rhombohedral LaFeO3 (R-3c) by vdW-DF-C09 → calculated bandgap energy 0.0 eV
monoclinic Hf2SnPtSe8 (P2/m) by HSE06+D3(BJ) → calculated bandgap energy 0.0 eV
Tl2PdClBr3 (Amm2) by LDA (remark: doubtful: the gap is so narrow that the bands may be crossed or inverted) → calculated bandgap energy 0.1 eV
tetragonal MgHfPd (P4/nmm) by HSEsol → calculated bandgap energy 0.0 eV
Sr3PdAs4 (Immm) by SOGGA → calculated bandgap energy 0.0 eV
Sc4Ti2MgZnN2 (I4/mmm) by PBEsol+DMFT → calculated bandgap energy 0.0 eV
orthorhombic Au2ZnSiS4 (Pmn21) by vdW-DF-cx → calculated bandgap energy 1.4 eV
monoclinic CdZn5STe3Se2 (Cm) by DSH → calculated bandgap energy 2.0 eV
orthorhombic silver sesquioxide (Fdd2), +3% [001] uniaxial strain by HSE → calculated bandgap energy 2.0 eV
trigonal Hg3Zn5S5Se3 (P3m1), ε_biax = -2.4% in the (0001) plane by HSE → calculated bandgap energy 0.6 eV
trigonal NaAgTiF6 (P312) by GGA-PBEsol → calculated bandgap energy 2.5 eV
tetragonal Mg3BeN2O (P4/mmm) by r²SCAN → calculated bandgap energy 1.8 eV
tetragonal Zr3SnO8 (I-42m) by HSE → calculated bandgap energy 5.5 eV
orthorhombic Ba4SeTe3 (Pmmm), at 3 gigapascals by HSE → calculated bandgap energy 2.2 eV
tetragonal AgLiIn2Se4 (I-4) by GGA-PBEsol → calculated bandgap energy 0.8 eV
tetragonal Ag2InBS4 (I-4), at the lattice parameters of Ag2GaBS4 by GW (G₀W₀@r²SCAN) → calculated bandgap energy 2.4 eV